Relaxed structures from a DFT study of O on N's site at the threading edge (a-type) dislocation in GaN (P63mc)

They can include metastable forms and reference structures, such as a clean host or a free molecule. Learned potentials proposed many of the starting structures, and made any amorphous part.

The defect in the dipole's cell (Ga340N339O, charge +1), relaxed in r2SCAN:
680
Lattice="27.1075 0 -0.0001 1.6682 27.6389 -0.0003 0 0 10.3674" pbc="T T T"
Ga 16.105 0.298 0
Ga 12.704 0.495 -0.001
Ga 19.625 11.161 0.003
Ga 22.702 11.152 0.001
Ga 16.583 11.296 0.002
Ga 21.164 13.893 0.008
Ga 18.139 14.021 0.008
Ga 24.205 13.981 0.001
Ga 15.167 14.271 0
Ga 19.678 16.69 0.023
Ga 16.75 17.027 0.01
Ga 25.591 16.989 0.001
Ga 13.758 17.24 0.004
Ga 23.899 19.725 0.023
Ga 18.454 19.767 0.024
Ga 15.439 19.969 0.01
Ga 12.341 20.106 0.002
Ga 20.992 22.363 0.026
Ga 17.517 22.588 0.007
Ga 14.171 22.775 0.002
Ga 19.404 25.157 0.009
Ga 15.985 25.363 0.004
Ga 12.609 25.543 0
Ga 21.21 19.22 0.162
N 18.028 8.43 1.947
N 21.159 8.379 1.947
N 24.297 8.423 1.944
N 14.936 8.572 1.946
N 27.405 8.563 1.941
N 3.321 8.792 1.931
N 11.918 8.786 1.936
N 6.139 9.191 1.883
N 9.101 9.182 1.885
N 19.63 11.178 1.943
N 22.697 11.168 1.941
N 16.596 11.322 1.944
N 25.745 11.292 1.937
N 1.629 11.53 1.934
N 13.606 11.539 1.939
N 4.565 11.825 1.917
N 10.674 11.824 1.921
N 7.622 11.943 1.913
N 21.164 13.917 1.938
N 24.19 14.002 1.933
N 18.162 14.06 1.943
N 15.188 14.3 1.944
N 27.153 14.278 1.936
N 3.026 14.519 1.929
N 12.211 14.529 1.935
N 6.077 14.658 1.927
N 9.164 14.661 1.929
N 22.662 16.645 1.913
N 19.713 16.769 1.945
N 25.569 17.028 1.943
N 1.463 17.238 1.931
N 13.772 17.261 1.945
N 4.52 17.381 1.933
N 7.62 17.433 1.935
N 10.718 17.393 1.939
N 26.907 19.947 1.921
N 2.892 20.084 1.934
N 12.339 20.111 1.948
N 6.038 20.165 1.939
N 9.197 20.175 1.944
O 25.001 22.599 1.86
N 28.167 22.705 1.936
N 4.343 22.834 1.944
N 2.576 25.427 1.949
N 19.48 0.153 1.963
N 22.826 0.186 1.958
N 16.114 0.262 1.967
N 26.229 0.34 1.954
N 2.532 0.517 1.957
N 12.71 0.461 1.966
N 5.935 0.672 1.965
N 9.307 0.652 1.968
N 17.839 2.913 1.959
N 21.148 2.881 1.956
N 24.475 2.937 1.955
N 14.493 3.04 1.962
N 0.743 3.078 1.956
N 11.089 3.244 1.966
N 4.162 3.269 1.962
N 7.628 3.449 1.978
N 19.526 5.623 1.954
N 22.783 5.625 1.952
N 16.264 5.699 1.957
N 26.062 5.707 1.953
N 2.282 5.87 1.956
N 12.961 5.857 1.961
N 5.699 6.144 1.968
N 9.555 6.13 1.971
N 16.77 17.055 1.951
N 21.264 19.508 2.003
N 18.449 19.791 1.957
N 23.893 19.783 1.956
N 15.432 19.982 1.951
N 20.962 22.311 1.991
N 17.501 22.566 1.971
N 14.165 22.758 1.962
N 7.615 22.895 1.95
N 10.882 22.87 1.955
N 22.845 25.027 1.964
N 19.42 25.113 1.979
N 15.992 25.331 1.968
N 26.282 25.251 1.951
N 12.612 25.518 1.964
N 5.941 25.565 1.955
N 9.275 25.601 1.96
Ga 19.487 2.015 2.587
Ga 22.819 2.042 2.584
Ga 16.141 2.115 2.59
Ga 26.193 2.179 2.585
Ga 12.751 2.309 2.592
Ga 2.49 2.357 2.588
Ga 5.921 2.533 2.593
Ga 9.327 2.515 2.595
Ga 21.154 4.727 2.587
Ga 17.877 4.76 2.588
Ga 24.44 4.78 2.585
Ga 0.657 4.914 2.586
Ga 14.575 4.883 2.589
Ga 4.051 5.107 2.59
Ga 11.198 5.086 2.593
Ga 7.633 5.316 2.631
Ga 16.432 7.539 2.592
Ga 19.577 7.463 2.591
Ga 22.742 7.465 2.59
Ga 25.899 7.545 2.588
Ga 1.904 7.692 2.588
Ga 13.335 7.684 2.592
Ga 4.916 7.907 2.587
Ga 10.324 7.897 2.59
Ga 21.161 10.209 2.594
Ga 18.071 10.263 2.595
Ga 24.258 10.255 2.591
Ga 15.029 10.413 2.592
Ga 27.317 10.4 2.588
Ga 3.202 10.631 2.582
Ga 12.037 10.63 2.586
Ga 6.12 10.98 2.581
Ga 9.121 10.975 2.583
Ga 19.626 12.995 2.598
Ga 22.7 12.984 2.595
Ga 25.749 13.117 2.589
Ga 16.602 13.155 2.594
Ga 1.615 13.372 2.583
Ga 13.623 13.383 2.589
Ga 4.588 13.635 2.583
Ga 10.653 13.636 2.587
Ga 7.621 13.741 2.584
Ga 21.157 15.708 2.607
Ga 24.222 15.803 2.592
Ga 18.151 15.879 2.599
Ga 15.199 16.142 2.595
Ga 27.146 16.12 2.584
Ga 3.033 16.343 2.583
Ga 12.206 16.356 2.591
Ga 6.083 16.475 2.584
Ga 9.158 16.479 2.587
Ga 22.696 18.391 2.588
Ga 19.741 18.566 2.628
Ga 16.861 18.895 2.604
Ga 25.476 18.881 2.593
Ga 1.393 19.067 2.579
Ga 13.842 19.095 2.595
Ga 4.488 19.208 2.581
Ga 10.749 19.221 2.589
Ga 7.62 19.26 2.584
Ga 22.427 21.071 2.63
Ga 19.08 21.548 2.609
Ga 26.605 21.74 2.569
Ga 15.758 21.794 2.594
Ga 2.742 21.908 2.575
Ga 12.486 21.939 2.589
Ga 5.995 21.995 2.58
Ga 9.239 22.006 2.585
Ga 21.102 24.179 2.602
Ga 17.641 24.401 2.596
Ga 24.625 24.351 2.567
Ga 28.036 24.529 2.574
Ga 14.253 24.594 2.592
Ga 4.292 24.668 2.58
Ga 7.615 24.732 2.585
Ga 10.922 24.708 2.588
Ga 22.825 26.925 2.582
Ga 19.443 26.98 2.591
Ga 26.233 27.09 2.582
Ga 16.036 27.176 2.592
Ga 2.535 27.262 2.583
Ga 5.93 27.409 2.586
Ga 12.64 27.366 2.591
Ga 9.284 27.451 2.589
Ga 7.618 8.459 2.712
N 22.821 2.062 4.548
N 26.19 2.203 4.546
N 21.155 4.74 4.545
N 17.88 4.774 4.547
N 24.438 4.797 4.543
N 0.65 4.934 4.544
N 14.581 4.899 4.549
N 16.44 7.535 4.537
N 19.58 7.464 4.538
N 22.74 7.467 4.537
N 25.891 7.544 4.533
N 1.884 7.682 4.527
N 13.355 7.671 4.532
N 4.88 7.88 4.516
N 10.36 7.869 4.52
N 7.617 8.162 4.505
N 21.161 10.203 4.535
N 24.261 10.247 4.532
N 18.067 10.252 4.536
N 15.021 10.393 4.533
N 27.322 10.384 4.528
N 3.211 10.612 4.522
N 12.029 10.608 4.527
N 6.135 10.938 4.499
N 9.106 10.931 4.501
N 19.618 12.982 4.534
N 22.704 12.974 4.531
N 16.584 13.13 4.533
N 25.761 13.102 4.526
N 1.631 13.35 4.525
N 13.608 13.36 4.532
N 4.602 13.613 4.516
N 10.638 13.613 4.52
N 7.621 13.721 4.513
N 21.156 15.695 4.533
N 18.125 15.843 4.532
N 24.223 15.792 4.522
N 15.189 16.12 4.538
N 27.155 16.096 4.526
N 3.04 16.329 4.524
N 12.196 16.338 4.532
N 6.086 16.464 4.523
N 9.154 16.466 4.526
N 22.648 18.401 4.497
N 19.704 18.497 4.528
N 25.458 18.834 4.528
N 16.873 18.876 4.546
N 1.373 19.06 4.525
N 13.847 19.082 4.542
N 4.48 19.204 4.529
N 10.75 19.215 4.537
N 7.617 19.257 4.533
N 22.909 21.414 4.535
N 26.468 21.75 4.521
N 2.703 21.917 4.538
N 5.984 22.005 4.54
N 9.24 22.015 4.544
N 24.582 24.322 4.521
N 28.016 24.545 4.538
N 4.285 24.688 4.543
N 7.614 24.75 4.547
N 26.223 27.101 4.547
N 2.53 27.288 4.546
N 19.486 2.035 4.551
N 16.14 2.137 4.554
N 12.75 2.336 4.557
N 2.489 2.387 4.551
N 9.325 2.536 4.565
N 5.922 2.555 4.563
N 4.045 5.132 4.554
N 11.203 5.109 4.558
N 7.63 5.327 4.589
N 19.163 21.541 4.587
N 15.787 21.8 4.563
N 12.497 21.946 4.551
N 21.106 24.186 4.576
N 17.65 24.418 4.565
N 14.258 24.614 4.558
N 10.923 24.725 4.552
N 22.821 26.947 4.551
N 19.443 26.999 4.561
N 16.036 27.202 4.559
N 5.93 27.434 4.552
N 12.638 27.39 4.558
N 9.284 27.472 4.555
Ga 24.673 22.489 5.136
Ga 19.472 0.19 5.179
Ga 22.83 0.221 5.176
Ga 16.105 0.296 5.183
Ga 26.23 0.37 5.176
Ga 12.704 0.495 5.183
Ga 2.534 0.551 5.177
Ga 5.936 0.696 5.179
Ga 9.305 0.676 5.181
Ga 17.835 2.939 5.179
Ga 21.15 2.905 5.177
Ga 24.478 2.965 5.175
Ga 0.744 3.108 5.175
Ga 14.49 3.068 5.179
Ga 4.163 3.304 5.176
Ga 11.086 3.276 5.179
Ga 7.627 3.461 5.179
Ga 19.528 5.632 5.178
Ga 22.783 5.637 5.176
Ga 16.267 5.709 5.176
Ga 26.06 5.72 5.173
Ga 2.276 5.882 5.168
Ga 12.966 5.866 5.171
Ga 5.701 6.173 5.165
Ga 9.551 6.156 5.167
Ga 18.028 8.42 5.182
Ga 21.159 8.373 5.182
Ga 24.298 8.416 5.179
Ga 27.402 8.549 5.177
Ga 14.937 8.554 5.181
Ga 3.314 8.769 5.175
Ga 11.925 8.762 5.178
Ga 6.171 9.134 5.154
Ga 9.069 9.124 5.155
Ga 19.624 11.159 5.188
Ga 22.702 11.151 5.185
Ga 16.582 11.296 5.185
Ga 25.757 11.273 5.181
Ga 1.643 11.505 5.174
Ga 13.593 11.513 5.179
Ga 4.586 11.796 5.17
Ga 10.652 11.793 5.173
Ga 7.622 11.917 5.168
Ga 21.162 13.888 5.194
Ga 18.137 14.02 5.191
Ga 24.204 13.977 5.187
Ga 27.175 14.248 5.176
Ga 15.167 14.271 5.184
Ga 3.045 14.496 5.175
Ga 12.191 14.504 5.18
Ga 6.085 14.642 5.174
Ga 9.156 14.644 5.176
Ga 22.672 16.621 5.207
Ga 19.673 16.686 5.209
Ga 16.75 17.027 5.193
Ga 25.587 16.986 5.18
Ga 1.473 17.218 5.177
Ga 13.757 17.24 5.187
Ga 4.526 17.37 5.176
Ga 7.619 17.425 5.178
Ga 10.709 17.38 5.182
Ga 23.863 19.695 5.194
Ga 18.454 19.766 5.218
Ga 26.88 19.928 5.175
Ga 15.439 19.969 5.194
Ga 2.881 20.08 5.173
Ga 12.341 20.106 5.186
Ga 6.034 20.166 5.176
Ga 9.197 20.175 5.18
Ga 17.525 22.584 5.204
Ga 28.113 22.717 5.17
Ga 4.329 22.85 5.174
Ga 14.172 22.775 5.188
Ga 7.612 22.909 5.177
Ga 10.883 22.884 5.182
Ga 19.408 25.146 5.191
Ga 22.822 25.092 5.176
Ga 26.272 25.262 5.17
Ga 15.987 25.361 5.189
Ga 2.574 25.454 5.174
Ga 12.609 25.543 5.184
Ga 5.942 25.589 5.176
Ga 9.274 25.623 5.18
Ga 21.06 22.33 5.258
Ga 21.203 19.184 5.357
N 19.475 0.165 7.147
N 22.825 0.192 7.142
N 26.223 0.333 7.138
N 2.529 0.513 7.141
N 12.711 0.46 7.15
N 5.934 0.671 7.149
N 17.836 2.917 7.143
N 21.148 2.884 7.14
N 24.475 2.938 7.138
N 14.492 3.04 7.145
N 0.741 3.076 7.139
N 11.089 3.243 7.15
N 4.161 3.267 7.146
N 19.526 5.624 7.138
N 22.784 5.626 7.136
N 16.263 5.7 7.14
N 26.063 5.708 7.136
N 2.281 5.869 7.14
N 12.96 5.856 7.144
N 18.028 8.43 7.131
N 21.159 8.379 7.13
N 24.297 8.424 7.128
N 14.934 8.571 7.129
N 27.404 8.564 7.125
N 3.321 8.79 7.115
N 11.918 8.786 7.119
N 6.139 9.19 7.066
N 9.101 9.182 7.069
N 19.63 11.178 7.127
N 22.697 11.169 7.125
N 16.594 11.318 7.127
N 25.744 11.294 7.121
N 1.63 11.528 7.117
N 13.605 11.538 7.123
N 4.565 11.825 7.101
N 10.674 11.824 7.104
N 7.622 11.943 7.097
N 21.165 13.919 7.123
N 18.155 14.049 7.126
N 24.186 14.009 7.119
N 15.185 14.298 7.128
N 27.155 14.273 7.119
N 3.026 14.519 7.113
N 12.209 14.529 7.119
N 6.076 14.658 7.11
N 9.164 14.661 7.113
N 19.69 16.74 7.13
N 22.657 16.685 7.122
N 25.577 17.01 7.12
N 16.763 17.051 7.135
N 1.463 17.238 7.117
N 13.768 17.261 7.128
N 4.52 17.382 7.117
N 7.619 17.434 7.119
N 10.716 17.393 7.123
N 21.201 19.487 7.149
N 23.909 19.738 7.12
N 18.435 19.786 7.147
N 26.898 19.94 7.111
N 15.428 19.982 7.134
N 2.887 20.083 7.116
N 12.337 20.111 7.131
N 6.035 20.165 7.123
N 9.196 20.175 7.127
N 24.694 22.479 7.11
N 28.112 22.689 7.124
N 4.327 22.831 7.13
N 14.174 22.756 7.147
N 7.611 22.894 7.134
N 10.883 22.869 7.14
N 22.828 25.071 7.148
N 26.26 25.23 7.132
N 2.566 25.418 7.134
N 12.614 25.517 7.148
N 5.937 25.562 7.139
N 9.274 25.6 7.144
N 16.113 0.264 7.15
N 9.307 0.651 7.152
N 7.627 3.448 7.162
N 5.698 6.144 7.152
N 9.554 6.13 7.154
N 21.09 22.319 7.211
N 17.538 22.554 7.165
N 19.42 25.117 7.161
N 15.997 25.326 7.153
Ga 26.492 21.738 7.733
Ga 24.588 24.317 7.745
Ga 19.485 2.021 7.771
Ga 22.82 2.045 7.768
Ga 16.14 2.117 7.773
Ga 26.191 2.175 7.768
Ga 12.751 2.308 7.776
Ga 2.489 2.355 7.772
Ga 5.921 2.532 7.777
Ga 9.327 2.514 7.779
Ga 21.154 4.728 7.771
Ga 17.876 4.762 7.772
Ga 24.441 4.781 7.769
Ga 0.657 4.912 7.769
Ga 14.574 4.883 7.772
Ga 4.051 5.106 7.774
Ga 11.198 5.085 7.777
Ga 7.633 5.316 7.814
Ga 16.431 7.54 7.776
Ga 19.577 7.464 7.775
Ga 22.742 7.465 7.773
Ga 25.899 7.545 7.772
Ga 1.904 7.691 7.772
Ga 13.334 7.684 7.775
Ga 4.916 7.906 7.771
Ga 10.324 7.897 7.774
Ga 21.161 10.209 7.777
Ga 18.071 10.263 7.778
Ga 24.258 10.256 7.775
Ga 15.027 10.411 7.776
Ga 27.316 10.401 7.771
Ga 3.203 10.63 7.766
Ga 12.037 10.629 7.769
Ga 6.12 10.98 7.765
Ga 9.12 10.975 7.766
Ga 19.626 12.996 7.781
Ga 22.7 12.986 7.778
Ga 16.598 13.149 7.778
Ga 25.746 13.121 7.772
Ga 1.616 13.37 7.766
Ga 13.621 13.382 7.772
Ga 4.588 13.635 7.767
Ga 10.652 13.636 7.771
Ga 7.621 13.741 7.768
Ga 21.159 15.716 7.784
Ga 24.211 15.818 7.775
Ga 18.138 15.865 7.785
Ga 15.194 16.14 7.778
Ga 27.15 16.112 7.768
Ga 3.033 16.344 7.766
Ga 12.203 16.356 7.774
Ga 6.082 16.476 7.768
Ga 9.157 16.479 7.77
Ga 19.733 18.545 7.794
Ga 22.631 18.48 7.784
Ga 25.48 18.847 7.77
Ga 16.856 18.894 7.787
Ga 1.387 19.07 7.761
Ga 13.84 19.096 7.778
Ga 4.484 19.209 7.764
Ga 10.748 19.222 7.772
Ga 7.618 19.261 7.768
Ga 23.049 21.433 7.772
Ga 19.176 21.521 7.771
Ga 15.778 21.791 7.772
Ga 2.714 21.904 7.754
Ga 12.491 21.938 7.771
Ga 5.987 21.994 7.763
Ga 9.238 22.006 7.768
Ga 21.111 24.193 7.771
Ga 17.652 24.393 7.777
Ga 28.018 24.519 7.756
Ga 14.257 24.592 7.775
Ga 4.286 24.664 7.763
Ga 7.613 24.731 7.768
Ga 10.922 24.707 7.772
Ga 22.821 26.94 7.767
Ga 19.443 26.984 7.772
Ga 26.224 27.077 7.761
Ga 16.038 27.174 7.775
Ga 2.53 27.256 7.766
Ga 5.928 27.407 7.769
Ga 9.284 27.45 7.772
Ga 12.64 27.365 7.774
Ga 7.618 8.459 7.896
N 19.486 2.036 9.736
N 16.14 2.139 9.738
N 22.821 2.064 9.732
N 26.192 2.207 9.729
N 12.75 2.336 9.741
N 2.489 2.388 9.735
N 9.325 2.536 9.749
N 5.922 2.555 9.747
N 21.155 4.741 9.729
N 17.88 4.775 9.731
N 24.439 4.798 9.727
N 0.651 4.935 9.728
N 14.581 4.9 9.733
N 4.045 5.133 9.737
N 11.203 5.109 9.741
N 16.44 7.535 9.721
N 19.58 7.464 9.722
N 22.74 7.468 9.72
N 25.891 7.544 9.717
N 1.884 7.682 9.71
N 13.355 7.671 9.715
N 4.88 7.88 9.7
N 10.36 7.869 9.704
N 7.617 8.161 9.689
N 21.161 10.204 9.719
N 24.261 10.248 9.716
N 18.067 10.253 9.719
N 15.022 10.393 9.717
N 27.322 10.385 9.712
N 3.211 10.612 9.706
N 12.029 10.608 9.71
N 6.135 10.937 9.683
N 9.106 10.931 9.685
N 19.619 12.985 9.718
N 22.705 12.976 9.715
N 16.585 13.131 9.718
N 25.761 13.104 9.71
N 1.631 13.35 9.709
N 13.608 13.36 9.716
N 4.603 13.613 9.7
N 10.638 13.613 9.704
N 7.622 13.721 9.697
N 21.157 15.7 9.712
N 18.128 15.846 9.72
N 24.228 15.797 9.704
N 15.189 16.121 9.722
N 27.157 16.095 9.712
N 3.043 16.327 9.707
N 12.196 16.338 9.716
N 6.087 16.463 9.707
N 9.154 16.466 9.71
N 22.659 18.439 9.705
N 19.717 18.505 9.723
N 25.471 18.83 9.713
N 16.874 18.877 9.731
N 1.384 19.057 9.708
N 13.848 19.083 9.726
N 4.484 19.204 9.713
N 10.751 19.215 9.721
N 7.619 19.257 9.716
N 26.5 21.75 9.712
N 15.79 21.799 9.744
N 2.711 21.917 9.717
N 12.498 21.945 9.734
N 5.987 22.005 9.722
N 9.241 22.015 9.727
N 17.652 24.421 9.748
N 24.598 24.351 9.728
N 28.02 24.55 9.721
N 14.259 24.614 9.741
N 4.286 24.689 9.726
N 10.924 24.725 9.735
N 7.614 24.75 9.731
N 22.821 26.95 9.74
N 19.442 27.004 9.744
N 26.228 27.111 9.727
N 16.036 27.203 9.742
N 2.532 27.291 9.729
N 5.931 27.435 9.735
N 12.638 27.39 9.742
N 9.284 27.472 9.739
N 7.63 5.327 9.773
N 19.176 21.543 9.759
N 23.098 21.475 9.773
N 21.107 24.203 9.758
Ga 5.702 6.173 10.349
Ga 6.171 9.134 10.337
Ga 9.069 9.124 10.339
Ga 26.894 19.928 10.348
Ga 24.752 22.514 10.305
Ga 28.13 22.719 10.344
Ga 19.474 0.191 10.362
Ga 22.832 0.223 10.358
Ga 26.233 0.375 10.357
Ga 2.535 0.552 10.36
Ga 5.936 0.696 10.362
Ga 9.305 0.676 10.365
Ga 17.835 2.939 10.363
Ga 21.15 2.906 10.36
Ga 24.479 2.966 10.358
Ga 0.745 3.11 10.358
Ga 14.49 3.068 10.363
Ga 4.163 3.304 10.359
Ga 11.086 3.277 10.362
Ga 7.627 3.461 10.363
Ga 19.528 5.633 10.361
Ga 22.783 5.637 10.36
Ga 16.267 5.709 10.36
Ga 26.06 5.721 10.356
Ga 2.277 5.883 10.351
Ga 12.965 5.866 10.355
Ga 9.551 6.157 10.351
Ga 18.028 8.421 10.366
Ga 21.16 8.373 10.365
Ga 24.298 8.417 10.363
Ga 27.402 8.55 10.361
Ga 14.938 8.555 10.365
Ga 3.314 8.769 10.358
Ga 11.926 8.762 10.362
Ga 25.757 11.274 10.364
Ga 1.643 11.505 10.358
Ga 13.593 11.513 10.363
Ga 4.587 11.795 10.353
Ga 10.653 11.793 10.356
Ga 7.622 11.917 10.352
Ga 27.175 14.248 10.361
Ga 3.046 14.495 10.358
Ga 12.191 14.504 10.364
Ga 6.085 14.642 10.358
Ga 9.156 14.644 10.36
Ga 22.675 16.632 10.363
Ga 1.476 17.217 10.358
Ga 4.528 17.369 10.359
Ga 7.62 17.425 10.361
Ga 10.71 17.38 10.366
Ga 2.888 20.081 10.356
Ga 6.037 20.166 10.36
Ga 9.198 20.175 10.364
Ga 4.334 22.851 10.354
Ga 7.614 22.909 10.36
Ga 10.884 22.884 10.365
Ga 22.834 25.091 10.359
Ga 26.28 25.277 10.353
Ga 2.577 25.457 10.356
Ga 5.943 25.59 10.36
Ga 9.275 25.623 10.364
